Computed values

DFT (LDA) predicts that antipolar orthorhombic Pbca ZrO2 with a barium cation fraction of 3.12% and a compensating oxygen-vacancy concentration of 1.56% of O sites (film constrained in plane to the (001) net of the polar phase, biaxially strained by +3%, own lowest-energy orientation, alloy modeled by one Zr31BaO63 SQS) (remark: not checked against measurements) has an energy relative to the polar Pca21 film of -36.8 meV per formula unit.

r2SCAN+rVV10 predicts that the band of the Al-N stretch of NH bonded to Al and Hf (mixed with the Hf-N stretch of NH bonded to Al and Hf; wag of NH2 bonded to Al and Hf; one mode per cell) at the reacting site after the step N-H* + HfCl4 → N-HfCl3* + HCl on AlN(10-10), with one NH2 on each top Al and one H on each top N (0.9 nm² cell) (remark: noisy force constants; the product may have lower forms) has a harmonic wavenumber of 840 cm-1.

r2SCAN with HSE06 band edges predicts that As at an interstitial site in cubic boron phosphide (optimal growth conditions for doping, As at 0 eV on a chemical-potential scale where the pure element is 0) (remark: a lower state may be missing; not converged with the cell's size; not checked against measurements) has a formation energy with Fermi level at valence band top (charge +1) of 8.77 eV, a formation energy with Fermi level at valence band top (charge 0) of 9.41 eV, a formation energy with Fermi level at valence band top (charge -1) of 10.69 eV and a formation energy with Fermi level in mid gap of 9.41 eV.

DFT (r2SCAN) predicts that an H atom (of a hydroxyl; nearest O at 0.983 and 1.80 Å; its O has Ga at 2.02 Å (which has 5 O), In at 2.28 Å (6 O), In at 2.33 Å (5 O)) at interstitial H (charge +1; as a hydroxyl; nearest metals In at 2.5 Å, In at 2.7 Å, In at 2.7 Å, Ga at 2.7 Å and Ga at 2.8 Å) in amorphous InGaZnO4 (remark: such values missed their lab check, which had only other elements; a learned potential made the glass) has a quadrupole coupling C_Q of ²H of 0.240 MHz and a field-gradient asymmetry η of 0.07.

ωB97M-V//ωB97X-D3(BJ) predicts that gaseous Ru(EtCp)(CO)2 (name: dicarbonyl(ethylcyclopentadienyl)ruthenium) has a Ru 4d share of the orbital emptied by vertical ionization of 42 %, a C 2p share of the orbital emptied by vertical ionization of 40 %, a Ru 5s share of the orbital emptied by vertical ionization of 7 %, a O 2p share of the orbital emptied by vertical ionization of 7 % and a root-mean-square radius of the orbital emptied by vertical ionization of 1.9 Å.

CCSD(T)//ωB97X-D3(BJ) gives the gas-phase dissociative ionization e⁻ + MoCl(OEt) → Mo(OEt) + Cl⁺ + 2 e⁻ (remark: not checked against measurements) a thermochemical threshold energy at 0 K of 17.24 eV.

hybrid DFT (HSE06) predicts that interstitial oxygen in amorphous gallium zinc oxide (Ga:Zn = 5:1) (at a site where it relaxes in charge state 0 to a peroxide ion, with O–Ga bonds of 1.94 and 2.03 Å on one O and 1.91 and 2.08 Å on the other) (remark: a learned potential made the glass; not checked against measurements, and a related check on crystals missed; the RPA puts such levels lower in energy; one site in one model) has a transition level below conduction band (0/-2) of 1.81 eV.

rev-vdW-DF2 gives the reaction Al(C2H5)2(EtCp)* → Al(C2H5)2* + (EtCp)* on Al/Ir-terminated IrAl(110) a Al-C distance in the transition state (breaking bond) of 2.67 Å, a magnitude of the transition state's imaginary frequency (rigid slab) of 176 cm-1, a net Bader charge on the adsorbate in the transition state of 0.43 e and a zero-point correction to the forward barrier of -0.02 eV.

rev-vdW-DF2 predicts that N2H4* + O* → NH2NH* + OH* on the Mo/N-terminated β-Mo2N(001) surface (remark: not checked against measurements) has a reaction energy (each species adsorbed separately) of -0.30 eV.

DD-r2SCAN predicts that N at the O position in ordered Hf0.5Zr0.5O2 (space group Pc, no. 7) (ordered alloy, lowest-energy configuration for each charge state) (remark: not checked against measurements) has a relaxation volume (charge +2, Fermi level at the valence band top) of 6.2 Å³ and a relaxation volume (charge +2, Fermi level at the conduction band bottom) of 10.5 Å³.

DFT (LDA) predicts that GaN (wurtzite), Gd content 41.7% of cation sites (fully relaxed, single Ga28Gd20N48 SQS) (remark: not checked against measurements) has a lattice constant a of 3.432 Å and a lattice constant c of 5.342 Å.

DFT (r2SCAN) predicts that an O atom (bonded to 2 Ga and 1 Zn; 3.84 Å from the defect) at interstitial H (charge +1; as a hydroxyl; nearest metals Ga at 2.5 Å, Zn at 2.5 Å, In at 3.0 Å, Ga at 3.4 Å and In at 3.4 Å) in amorphous In-Ga-Zn oxide (In:Ga:Zn = 1:4:1) (remark: such values missed their lab check; a learned potential made the glass) has a quadrupole coupling C_Q of ¹⁷O of 5.74 MHz and a field-gradient asymmetry η of 0.34.

r2SCAN+rVV10 predicts that Be-substituted polar orthorhombic HfO2 with Be on 9.38% of cation sites and 4.69% of the O sites vacant to compensate it (fully relaxed, single Hf29Be3O61 SQS) (remark: the polar phase is strongly distorted; a more distorted form of the stress-free polar phase is lower) has a volume per cation site of 32.84 Å³ and a mean polar displacement of the anions from their fluorite sites of 0.241 Å.

DFT (r2SCAN) predicts that a Zn atom (bonded to 4 O; 2.97 Å from the defect) at interstitial H (charge -1; as H on metal; nearest metals Zn at 1.6 Å, Zn at 1.7 Å, Zn at 2.7 Å, Zn at 3.0 Å and Zn at 3.0 Å) in amorphous InGaZnO_x (In/Ga/Zn molar ratio 1/3/6) (remark: not checked against measurements; a learned potential made the glass; usually not the lowest form at this charge; without the cell's charged background, about 0.2 eV higher per unit of positive charge; with the core hole its sign may differ) has an initial-state Zn 1s binding-energy shift (relative to its element's mean in the defect-free film) of 0.37 eV and an initial-state Zn 1s binding-energy shift (relative to the same atom without the defect) of -0.13 eV.

ωB97M-V//ωB97X-D3(BJ) predicts that the reactant complex of the gas-phase reaction Ru(C2H5)Cp(CO) + Si(NH2)4 → RuH(NHSi(NH2)3)(C2H5)Cp(CO) (singlet; second reactant: a molecular model of an amino group; surface modeled: silicon nitride) (remark: not checked against measurements) has an enthalpy at 298 K relative to the separated reactants of -60.0 kJ/mol.

DFT (r2SCAN) predicts that 3C-SiC:Sb (F-43m, [Sb] = 3.0×10²¹ cm⁻³, 6.25% of Si sites) (periodic charge-neutral doping, pristine r2SCAN lattice constants) (remark: not checked against measurements) has a mean linear lattice strain if the cell were freed of 0.901 %, a linear lattice strain per dopant density of 2.98 Å³ and a computed change in the band gap from the dopants' lattice strain alone of 0.018 eV.

DFT (r2SCAN) gives an In atom (bonded to 6 O; 3.54 Å from the defect) at interstitial H (charge -1; as a hydroxyl; nearest metals In at 2.6 Å, In at 2.7 Å, In at 3.0 Å, In at 3.2 Å and In at 3.2 Å) in amorphous In2O3 (remark: such values missed their lab check, which had only other elements; a learned potential made the glass; it may ionize in a larger cell; metals trap two of the electrons, and in HSE06 such forms are almost never as stable as charge +1; includes a lasting rearrangement of the glass; the sign means little, as η is near 1) a quadrupole coupling C_Q of ¹¹⁵In of 187 MHz and a field-gradient asymmetry η of 0.94.

transition-state theory on r2SCAN+rVV10 gives the reaction HfCl4 → HfCl3* + Cl* at a full inhibitor layer of benzenethiol (bound by PhSH → C6H5* + S* + ½ H2; 2.0 per nm²), less one molecule per cell, on clean W(110) surface (lateral cell area 1.48 nm², under 10 Pa of gas) (remark: not checked against measurements; with estimated vibrations) a Arrhenius activation energy of the reaction from the adsorbed state (250 °C) of 0.22 eV, a log10 of the prefactor of the reaction from the adsorbed state in s⁻¹ (250 °C) of 13.1, a log10 of the rate constant of the reaction from the adsorbed state in s⁻¹ (250 °C) of 11.0, a log10 of the reverse rate constant in s⁻¹ (250 °C) of 7.1 and a log10 of the forward rate per site in s⁻¹, ignoring the reverse reaction (250 °C) of 4.1.

r2SCAN+rVV10 gives Y-substituted polar orthorhombic ZrO2 with Y on 6.25% of cation sites and 1.56% of the O sites vacant to compensate it ((111) thin film under 0% epitaxial strain, equal biaxial, one Zr30Y2O63 SQS supercell, single-domain, Cartesian 1 along the longest lattice vector of the polar cell, 3 along +P with fluorite as the zero of polarization) (remark: not checked against measurements) an elastic constant C11 of 358 GPa, an elastic constant C22 of 375 GPa, an elastic constant C33 of 370 GPa, an elastic constant C23 of 125 GPa, an elastic constant C13 of 112 GPa and an elastic constant C12 of 145 GPa.

PBEsol on HSE06 geometries gives Zr at the Al position in alpha-aluminum oxide (space group R-3c, no. 167) (charge -1, spin 1, about C3 symmetry, nucleus: Al with 6 O at 1.81 to 1.99 Å, 3.63 Å from the atom with the most spin, mean of 3 alike) (remark: the isotropic part lacks core polarization) an isotropic ²⁷Al hyperfine coupling a of 15.5 MHz and an axial ²⁷Al hyperfine coupling b (A∥ = a + 2b) of 0.59 MHz.

PBE0-D3(BJ)/SMD//B3LYP-D4 gives the aqueous cleavage of the Ta-O bond of TaO(OH)2-OTaO(OH)2 (a cluster model of Ta2O5) by HF2⁻ with NH4⁺ (3 further explicit waters, etchant at 1 mol/L, its parts already together, a path on which the metal first binds the new group) (remark: this method missed its lab check; the change with temperature is unreliable; rough, as its top isn't a saddle; the metal has fewer neighbors than in many solids, so may react far more easily than its film; the metal may hold too few waters; ωB97M-V's barriers on metals are below measured ones; forms with a further bridge, which can be much lower, were left out) a log10 of the Eyring rate per bond in s⁻¹ (80 °C, 1 mol/L of preassociated etchant) of 3.9.

B3LYP-D4/C-PCM predicts that the second transition state in the aqueous cleavage of the Ge-O bond of GeF3-OSiH3 (a cluster model of SiGe's oxide) by H3PO4 (3 further explicit waters, etchant at 1 mol/L, associative path; at this point: Ge-O forms) has a Ge-O distance (bond to the leaving group) of 1.796 Å, a magnitude of the imaginary frequency of 59 cm-1, a Ge-O distance (forming bond) of 3.057 Å and an angle between the forming bond and the bond to the leaving group of 72 degrees.

rev-vdW-DF2//r2SCAN+rVV10 predicts that the reaction Zn* + CH3CN(g) → Zn(CH3CN)* at a top Zn atom (originally bonded to 4 F and 1 O) on fluorine-passivated wurtzite ZnO(10-10) with 11.9 fluorine atoms per nm² (lateral cell area of 1.34 nm²) (remark: not checked against measurements; the surface is metastable, as it has a lower form) has a reaction energy of the ligand's uptake of -0.79 eV.

r2SCAN ΔSCF on r2SCAN+rVV10 geometries predicts that a Cl atom (in Cl4W; bonded to W; one of 4 alike) of the adsorbed product of the step N-H* + WCl5 → N-WCl4* + HCl on NH2- and NH-covered beta-phase Si3N4(0001) (6.0 and 6.0 per nm², respectively) (adsorbed at a surface density of 0.67 × 10¹⁴ per cm²) (remark: its lab check passed, but had no case like this; the product may have lower forms) has a core-level Cl 2p3/2 binding energy (from the vacuum level of the adsorbate-free surface, calibrated to one measured line) of 202.00 eV.